First-principles data

Hf₃TaC₄ (I4/mmm) by PET-OMat-S (machine-learned potential) -> G_VRH 184.8 GPa, isotropic Young's modulus in the Voigt–Reuss–Hill (VRH) scheme 445.5 GPa, elastic stiffness constant C11 542.2 GPa, elastic stiffness constant C12 105.7 GPa, elastic stiffness constant C13 106.8 GPa, elastic stiffness constant C33 546.2 GPa
Mg₄PdAl (I422) by PET-OMat-S (machine-learned potential) -> G_VRH 18.28 GPa, isotropic Young's modulus in the Voigt–Reuss–Hill (VRH) scheme 49.53 GPa, elastic stiffness constant C11 66.64 GPa, elastic stiffness constant C12 59.47 GPa, elastic stiffness constant C13 38.50 GPa, elastic stiffness constant C33 107.1 GPa
ScGa₂Al₂N₅ (R3m) by SevenNet-l3i5 (machine-learned potential) -> G_VRH 66.60 GPa, isotropic Young's modulus in the Voigt–Reuss–Hill (VRH) scheme 177.1 GPa, elastic stiffness constant C11 310.5 GPa, elastic stiffness constant C12 118.4 GPa, elastic stiffness constant C13 86.92 GPa, elastic stiffness constant C33 349.4 GPa
Mg₂La₃Zn (Cmmm) by PET-OMat-S (machine-learned potential) -> G_VRH 16.34 GPa, isotropic Young's modulus in the Voigt–Reuss–Hill (VRH) scheme 42.57 GPa, polycrystalline Poisson's ratio ν (Hill average) 0.302, aggregate compressional wave velocity VP 3.407 km/s, vt (polycrystal) 1.813 km/s, Debye temperature from elastic wave velocities 195.1 K
Sc₆Cu₄AlIn (I4/mmm) by DFT-HSE06 -> G_VRH 48.10 GPa, isotropic Young's modulus in the Voigt–Reuss–Hill (VRH) scheme 121.3 GPa, Γ-point frequency of the computational cell's topmost phonon branch 274.8 cm⁻¹, polycrystalline Poisson's ratio ν (Hill average) 0.261, aggregate compressional wave velocity VP 5.483 km/s, vt (polycrystal) 3.117 km/s
MgGeP2O8 (C2/m) by DFT-PBEsol -> G_VRH 72.39 GPa, isotropic Young's modulus in the Voigt–Reuss–Hill (VRH) scheme 172.8 GPa, polycrystalline Poisson's ratio ν (Hill average) 0.194, aggregate compressional wave velocity VP 7.109 km/s, vt (polycrystal) 4.381 km/s
Mg₂Cd₄ZnSe₇ (R3m) by PET-MAD-S 1.6+D3(BJ) (machine-learned potential) -> G_VRH 17.20 GPa, isotropic Young's modulus in the Voigt–Reuss–Hill (VRH) scheme 46.44 GPa, elastic stiffness constant C11 78.46 GPa, elastic stiffness constant C12 39.40 GPa, elastic stiffness constant C13 35.50 GPa, elastic stiffness constant C33 87.54 GPa
SrCaSbI (R3m) by PET-OMAD-S (machine-learned potential) -> G_VRH 14.38 GPa, isotropic Young's modulus in the Voigt–Reuss–Hill (VRH) scheme 36.03 GPa, elastic stiffness constant C11 48.29 GPa, elastic stiffness constant C12 16.02 GPa, elastic stiffness constant C13 14.42 GPa, elastic stiffness constant C33 35.16 GPa
Mn₄HgSTe₄ (R3m) by MACE-MPA-0 (machine-learned potential) (remark: not the ground state) -> G_VRH 12.71 GPa, isotropic Young's modulus in the Voigt–Reuss–Hill (VRH) scheme 34.28 GPa, elastic stiffness constant C11 56.14 GPa, elastic stiffness constant C12 28.60 GPa, elastic stiffness constant C13 25.34 GPa, elastic stiffness constant C33 69.14 GPa
PdAl4Si (P4/mmm) by PET-OMat-S (machine-learned potential) -> G_VRH 26.98 GPa, isotropic Young's modulus in the Voigt–Reuss–Hill (VRH) scheme 73.62 GPa, elastic stiffness constant C11 123.1 GPa, elastic stiffness constant C12 79.80 GPa, elastic stiffness constant C13 74.54 GPa, elastic stiffness constant C33 112.6 GPa
HfZr5Al3N3 (Cm) by PET-OMat-S (machine-learned potential) -> G_VRH 80.61 GPa, isotropic Young's modulus in the Voigt–Reuss–Hill (VRH) scheme 200.6 GPa, polycrystalline Poisson's ratio ν (Hill average) 0.244, aggregate compressional wave velocity VP 6.108 km/s, vt (polycrystal) 3.554 km/s, Debye temperature from elastic wave velocities 461.8 K
Ca₄ZnIn (P4/mmm) by PET-MAD-S 1.6 (machine-learned potential) -> G_VRH 17.20 GPa, isotropic Young's modulus in the Voigt–Reuss–Hill (VRH) scheme 41.97 GPa, elastic stiffness constant C11 46.60 GPa, elastic stiffness constant C12 8.27 GPa, elastic stiffness constant C13 19.51 GPa, elastic stiffness constant C33 36.85 GPa
CuScO₂ (C2/m) by DFT-r2SCAN -> G_VRH 48.03 GPa, isotropic Young's modulus in the Voigt–Reuss–Hill (VRH) scheme 130.1 GPa, Γ-point frequency of the computational cell's topmost phonon branch 700.8 cm⁻¹, polycrystalline Poisson's ratio ν (Hill average) 0.355, aggregate compressional wave velocity VP 6.847 km/s, vt (polycrystal) 3.250 km/s
K₄Pt₂SeS₃ (C2) by DFT-PBEsol -> G_VRH 18.86 GPa, isotropic Young's modulus in the Voigt–Reuss–Hill (VRH) scheme 48.31 GPa, Γ-point frequency of the computational cell's topmost phonon branch 336.4 cm⁻¹, enthalpy of mixing ΔH_mix from the Immm end members K₂PtSe₂ and K₂PtS₂ 4.435 meV/atom, polycrystalline Poisson's ratio ν (Hill average) 0.281, aggregate compressional wave velocity VP 3.545 km/s
Ba₂ZrPtO₆ (Fm-3m) by PET-OMat-S (machine-learned potential) -> G_VRH 84.51 GPa, isotropic Young's modulus in the Voigt–Reuss–Hill (VRH) scheme 215.1 GPa, elastic stiffness constant C11 296.4 GPa, elastic stiffness constant C12 87.92 GPa, elastic stiffness constant C44 73.42 GPa, polycrystalline Poisson's ratio ν (Hill average) 0.272
PbNi₂Sn₂O₇ (I4/mmm) by SevenNet-0 (machine-learned potential) (remark: not the ground state) -> G_VRH 60.30 GPa, isotropic Young's modulus in the Voigt–Reuss–Hill (VRH) scheme 160.2 GPa, elastic stiffness constant C11 264.0 GPa, elastic stiffness constant C12 119.9 GPa, elastic stiffness constant C13 100.3 GPa, elastic stiffness constant C33 235.3 GPa
TiIrRuSn (I-4m2) by SevenNet-0 (machine-learned potential) (remark: doubtful: it relaxed to a cell whose proportions differ from the given one's by over 8%) -> G_VRH 4.39 GPa, isotropic Young's modulus in the Voigt–Reuss–Hill (VRH) scheme 13.07 GPa, polycrystalline Poisson's ratio ν (Hill average) 0.489, aggregate compressional wave velocity VP 4.174 km/s, vt (polycrystal) 0.606 km/s, Debye temperature from elastic wave velocities 81.94 K
ScBi₃Se₂Te₄ (Pm) by SevenNet-0+D3(BJ) (machine-learned potential) -> G_VRH 10.22 GPa, isotropic Young's modulus in the Voigt–Reuss–Hill (VRH) scheme 27.90 GPa, Γ-point frequency of the computational cell's topmost phonon branch 183.3 cm⁻¹, polycrystalline Poisson's ratio ν (Hill average) 0.365
CsCdSb (P63/mmc) by MACE-MPA-0+D3(BJ) (machine-learned potential) -> G_VRH 12.65 GPa, isotropic Young's modulus in the Voigt–Reuss–Hill (VRH) scheme 31.60 GPa, elastic stiffness constant C11 54.73 GPa, elastic stiffness constant C12 25.68 GPa, elastic stiffness constant C13 7.34 GPa, elastic stiffness constant C33 23.68 GPa
CsRbCa₂As₂ (P4mm) by PET-MAD-S 1.6 (machine-learned potential) -> G_VRH 12.16 GPa, isotropic Young's modulus in the Voigt–Reuss–Hill (VRH) scheme 30.89 GPa, elastic stiffness constant C11 48.57 GPa, elastic stiffness constant C12 5.10 GPa, elastic stiffness constant C13 15.22 GPa, elastic stiffness constant C33 33.54 GPa
TiSiC₂ (R3m) by PET-OMAD-S (machine-learned potential) -> G_VRH 69.54 GPa, isotropic Young's modulus in the Voigt–Reuss–Hill (VRH) scheme 184.8 GPa, elastic stiffness constant C11 318.8 GPa, elastic stiffness constant C12 104.5 GPa, elastic stiffness constant C13 106.0 GPa, elastic stiffness constant C33 346.6 GPa
CdAs₂ (I4₁22) by PET-OMAD-S (machine-learned potential) -> G_VRH 18.70 GPa, isotropic Young's modulus in the Voigt–Reuss–Hill (VRH) scheme 48.74 GPa, elastic stiffness constant C11 46.81 GPa, elastic stiffness constant C12 33.78 GPa, elastic stiffness constant C13 35.67 GPa, elastic stiffness constant C33 80.58 GPa
LaAg₃Zn₂ (P6/mmm) by SevenNet-0 (machine-learned potential) -> G_VRH 22.20 GPa, isotropic Young's modulus in the Voigt–Reuss–Hill (VRH) scheme 60.73 GPa, elastic stiffness constant C11 101.0 GPa, elastic stiffness constant C12 60.86 GPa, elastic stiffness constant C13 61.73 GPa, elastic stiffness constant C33 121.3 GPa
Be₂Cd₂HgSe₅ (R3m) by PET-OMat-S+D3(BJ) (machine-learned potential) -> G_VRH 18.43 GPa, isotropic Young's modulus in the Voigt–Reuss–Hill (VRH) scheme 49.76 GPa, elastic stiffness constant C11 74.68 GPa, elastic stiffness constant C12 37.07 GPa, elastic stiffness constant C13 40.53 GPa, elastic stiffness constant C33 125.8 GPa